| Compound | Space group | Theory | Result |
|---|---|---|---|
| monoclinic Ta₃SBr₇ | No. 8 | r2SCAN+rVV10 and r2SCAN | elastic constant C44 8.3 GPa; elastic constant C55 9.1 GPa; elastic constant C66 41.5 GPa; elastic constant C15 -2.4 GPa; elastic constant C25 2.4 GPa; elastic constant C35 -0.3 GPa |
| monoclinic MnLaSrSbO₆ | No. 7 | r2SCAN+U and HSE06 | elastic constant C44 80.4 GPa; elastic constant C55 71.6 GPa; elastic constant C66 55.9 GPa; elastic constant C15 2.4 GPa; elastic constant C25 -4.4 GPa; elastic constant C35 4.3 GPa |
| orthorhombic PO₂F | No. 19 | r2SCAN+rVV10 and r2SCAN | elastic constant C44 15.1 GPa; elastic constant C55 26.5 GPa; elastic constant C66 22.6 GPa |
| tetragonal B₂AsP | No. 115 | r2SCAN | elastic constant C11 375 GPa; elastic constant C12 20.8 GPa; elastic constant C13 70.6 GPa; elastic constant C33 323 GPa; elastic constant C44 175 GPa; elastic constant C66 126 GPa |